Computed values

Th6N5 (131) surface in C2/m by r²SCAN => surface energy per unit area 1.12 J/m^2
CaSrSi in Pnma by r²SCAN => elastic shear modulus 25 GPa, Young's modulus (Y) 61 GPa